DFT results

At the MACE-MPA-0 (machine-learned potential) level, ZrW3O8 (space group Cm) (remark: doubtful: it relaxed to a cell whose proportions differ from the given one's by over 8%) shows a bulk modulus of 130 GPa.

According to r²SCAN, Mg<sub>3</sub>ZnSTe<sub>3</sub> (space group R3m) has a bulk modulus of 45 GPa.